First-principles data

Compound  Space group  Case  Theory  Remark  Result
AlNi  Pm-3m, no. 221  C atoms randomly occupying interstitial sites, 11.8 defects per 100 lattice sites, starting position selected by DFT screening  DFT (PBEsol)  the interstitials may not be on their most stable site; many interstitials left their starting site; the lattice partly rebuilt itself on relaxing; a cell changed shape, which a film might not allow; not fully relaxed  rms displacement u_rms of atoms from their lattice sites 0.39 angstrom; largest principal strain against the perfect crystal at equal volume (in any cell, uncertain by up to 2 points) 4.6 %; average number of Al neighbors per interstitial atom 2.8; average number of Ni neighbors per interstitial atom 3.6
ZrN  Fm-3m  randomly placed C atoms on N sites, 2.9 per 100 lattice sites, or 6% of the N sites  DFT (PBEsol)  -  rms displacement u_rms of atoms from their lattice sites 0.01 angstrom; largest principal strain against the perfect crystal at equal volume (in any cell, uncertain by up to 2 points) 0.3 %
Mo2N  I41/amd  randomly placed Al atoms on Mo sites, 12.0 per 100 lattice sites, or 18% of the Mo sites  DFT (PBEsol)  the perfect host distorts too; even the perfect host changes shape in PBEsol, so it may not keep this structure  rms displacement u_rms of atoms from their lattice sites 0.09 angstrom; largest principal strain against the perfect crystal at equal volume (in any cell, uncertain by up to 2 points) 2.7 %
AlRu  Pm-3m, no. 221  random distribution of Al on the Ru sublattice, 6% of Ru sites, equivalent to 2.8 per 100 total lattice sites  DFT (PBEsol)  -  rms displacement u_rms of atoms from their lattice sites 0.09 angstrom; largest principal strain against the perfect crystal at equal volume (in any cell, uncertain by up to 2 points) 0.4 %
Mo3Si  Pm-3n  randomly placed Si atoms on Mo sites, 6.2 per 100 lattice sites, or 8% of the Mo sites  DFT (PBEsol)  -  rms displacement u_rms of atoms from their lattice sites 0.08 angstrom; largest principal strain against the perfect crystal at equal volume (in any cell, uncertain by up to 2 points) 0.7 %
RhAl  Pm-3m  randomly placed interstitial C atoms, 2.8 per 100 lattice sites  DFT (PBEsol)  a cell changed shape, which a film might not allow  rms displacement u_rms of atoms from their lattice sites 0.11 angstrom; largest principal strain against the perfect crystal at equal volume (in any cell, uncertain by up to 2 points) 3.5 %; average number of Al neighbors per interstitial atom 2; average number of Rh neighbors per interstitial atom 3.9
WSi₂  I4/mmm, no. 139  random distribution of Si on the W sublattice, 17% of W sites, equivalent to 5.8 per 100 total lattice sites  DFT (PBEsol)  -  rms displacement u_rms of atoms from their lattice sites 0.14 angstrom; largest principal strain against the perfect crystal at equal volume (in any cell, uncertain by up to 2 points) 0.9 %
TiC  Fm-3m, no. 225  randomly distributed C vacancies, 6% of C sites, equivalent to 2.9 per 100 total lattice sites  DFT (PBEsol)  -  rms displacement u_rms of atoms from their lattice sites 0.04 angstrom; largest principal strain against the perfect crystal at equal volume (in any cell, uncertain by up to 2 points) 0.1 %
TaSi2  P6222  randomly placed Ta atoms on Si sites, 3.2 per 100 lattice sites, or 5% of the Si sites  DFT (PBEsol)  -  rms displacement u_rms of atoms from their lattice sites 0.06 angstrom; largest principal strain against the perfect crystal at equal volume (in any cell, uncertain by up to 2 points) 0.8 %
W  Im-3m, no. 229  random distribution of P on the W sublattice, 3.0 defects per 100 lattice sites  DFT (PBEsol)  -  rms displacement u_rms of atoms from their lattice sites 0.02 angstrom; largest principal strain against the perfect crystal at equal volume (in any cell, uncertain by up to 2 points) 0.1 %
Ni₂Si  Pnma, no. 62  randomly distributed Ni vacancies, 5% of Ni sites, equivalent to 3.1 per 100 total lattice sites  DFT (PBEsol)  -  rms displacement u_rms of atoms from their lattice sites 0.06 angstrom; largest principal strain against the perfect crystal at equal volume (in any cell, uncertain by up to 2 points) 0.5 %
ZrAl₃  I4/mmm, no. 139  random distribution of Al on the Zr sublattice, D023 phase, concentration of 48% on the Zr sublattice, or 12.0 per 100 total lattice sites  DFT (PBEsol)  -  rms displacement u_rms of atoms from their lattice sites 0.09 angstrom; largest principal strain against the perfect crystal at equal volume (in any cell, uncertain by up to 2 points) 2.9 %